{"compound": "In2Si2Te5S", "system": "atomically thin sheet", "method": "DFT-PBEsol", "remark": "doubtful", "ionisation energy [eV]": 5.24}
{"compound": "AlNaSe2", "space_group": "I-42d", "system": "(110)-oriented surface, 7.0 Å thick", "method": "GW (G0W0@r2SCAN)", "theoretical direct gap E_g,dir [eV]": 5.123}
{"compound": "CsSbF4", "space_group": "C2", "system": "(100) surface, 7.5 Å film", "method": "HSE03", "ionisation energy [eV]": 7.39}
{"compound": "Cd3ZnS2Te2", "space_group": "Pmm2", "system": "P substituting for Te (next to 2 Cd and 2 Zn), 1 in 8", "method": "hybrid DFT (HSE06)", "ΔE_sub [eV]": 1.72}